Pd8Ga6SnGe [R3, rhombohedral], +1% (0001) biaxial strain | r2SCAN (remark: doubtful) | maximum first-shell bond length around palladium: 3.163 angstrom
Pd5AuBi4 [Immm, orthorhombic], 2 GPa | r2SCAN | maximum first-shell bond length around palladium: 2.907 angstrom | (V − V0)/V0: -1.895 %
La4PdO7 [C2/m, monoclinic], ε_[001] = -0.5%, uniaxial | HSE06 | maximum first-shell bond length around palladium: 2.025 angstrom | ⟨ε⊥⟩: 0.128 %
Zr2PdSi2 [Immm, orthorhombic] | r2SCAN | maximum first-shell bond length around palladium: 2.436 angstrom
TiPd2Ag4 [C2/m], -1% uniaxial strain along [010] | r2SCAN | maximum first-shell bond length around palladium: 3.164 angstrom
PdSn3 [Pmmn], +1% biaxial strain in the (001) plane | r2SCAN | maximum first-shell bond length around palladium: 2.807 angstrom | εzz (z normal to the (001) plane): -1.158 %
Co3Pd4Ni [Pmm2, orthorhombic], ε_[010] = -0.5%, uniaxial | PBEsol | maximum first-shell bond length around palladium: 2.699 angstrom | ⟨ε⊥⟩: 0.151 %
Fe2PdAl2B2 [Cmmm], -2.4% biaxial strain in the (001) plane | PBEsol | maximum first-shell bond length around palladium: 2.879 angstrom | εzz (z normal to the (001) plane): 2.286 %
Pd5Zn3 [Cmmm, orthorhombic] | r2SCAN | maximum first-shell bond length around palladium: 3.032 angstrom
ordered Pd5Se0.5S3.5 [P1, triclinic] | r2SCAN | maximum first-shell bond length around palladium: 2.700 angstrom
Pd5Ag [C2/m], +1% biaxial strain in the (001) plane | r2SCAN | maximum first-shell bond length around palladium: 2.851 angstrom | εzz (z normal to the (001) plane): -0.901 %
MgYPd4SnPb [C2/m, monoclinic], 20 GPa | r2SCAN | maximum first-shell bond length around palladium: 3.371 angstrom | (V − V0)/V0: -12.18 %
HfPdSi [Pnma] | r2SCAN | maximum first-shell bond length around palladium: 3.115 angstrom
PdSnTeSe3 [P2_1, monoclinic], ε_[010] = -2%, uniaxial | r2SCAN | maximum first-shell bond length around palladium: 2.820 angstrom | ⟨ε⊥⟩: 0.619 %
Pd3Se4 [C2/m, monoclinic], ε_[100] = -0.5%, uniaxial | r2SCAN | maximum first-shell bond length around palladium: 2.938 angstrom
Ba2CuPd3Zn4 [C222, orthorhombic], ε_[100] = +1%, uniaxial | r2SCAN | maximum first-shell bond length around palladium: 2.578 angstrom | ⟨ε⊥⟩: -0.374 %
PdNb2S6 [C2/m, monoclinic], -1.2% (010) biaxial strain | r2SCAN+D3(BJ) | maximum first-shell bond length around palladium: 2.328 angstrom | εzz (z normal to the (010) plane): 0.309 %
PdNi2B [Cmcm, orthorhombic], +1% (001) biaxial strain | r2SCAN | maximum first-shell bond length around palladium: 2.689 angstrom | εzz (z normal to the (001) plane): -1.484 %
PtPd2Al [Fmmm], -1% uniaxial strain along [100] | r2SCAN | maximum first-shell bond length around palladium: 3.110 angstrom | ⟨ε⊥⟩: 0.444 %
Fe2Pd5 [C2/c, monoclinic], ε_[010] = -1.6%, uniaxial | PBEsol | maximum first-shell bond length around palladium: 2.942 angstrom | ⟨ε⊥⟩: 0.598 %
Ba2RhPdSn4 [Amm2, orthorhombic] | r2SCAN | maximum first-shell bond length around palladium: 2.784 angstrom
Ru2PdNi3GeSi2 [Ama2, orthorhombic], 3 GPa | r2SCAN | maximum first-shell bond length around palladium: 3.089 angstrom | (V − V0)/V0: -1.272 %
Mg2PtPd3 [Cmmm] | r2SCAN | maximum first-shell bond length around palladium: 2.883 angstrom
BaPdRhGe2 [F222, orthorhombic], 0.5 GPa | r2SCAN | maximum first-shell bond length around palladium: 2.511 angstrom | (V − V0)/V0: -0.861 %
CoPdNi4 [C2/m, monoclinic], ε_[100] = -1.5%, uniaxial | PBEsol | maximum first-shell bond length around palladium: 2.547 angstrom | ⟨ε⊥⟩: 0.571 %
RuPd5 [C2/m, monoclinic], ε_[100] = +0.8%, uniaxial | r2SCAN | maximum first-shell bond length around palladium: 2.795 angstrom | ⟨ε⊥⟩: -0.265 %
MnPd4Cu3Ni [Fmm2, orthorhombic], 4 GPa | PBEsol | maximum first-shell bond length around palladium: 2.768 angstrom | (V − V0)/V0: -2.052 %
MoPd [Pmma, orthorhombic], +1.5% (100) biaxial strain | r2SCAN | maximum first-shell bond length around palladium: 2.879 angstrom | εzz (z normal to the (100) plane): -0.947 %
MnFe11Pt2Pd2 [Amm2, orthorhombic], -1.6% (100) biaxial strain | PBEsol | maximum first-shell bond length around palladium: 2.669 angstrom | εzz (z normal to the (100) plane): 2.090 %
MnPd11 [Immm, orthorhombic], -1.6% (001) biaxial strain | PBEsol (remark: not the ground state) | maximum first-shell bond length around palladium: 2.774 angstrom | εzz (z normal to the (001) plane): 2.314 %
MgPd3 [Pmmn, orthorhombic], 3 GPa | r2SCAN | maximum first-shell bond length around palladium: 2.817 angstrom | (V − V0)/V0: -1.976 %
Hf2PdN [Cmcm, orthorhombic] | r2SCAN | maximum first-shell bond length around palladium: 3.395 angstrom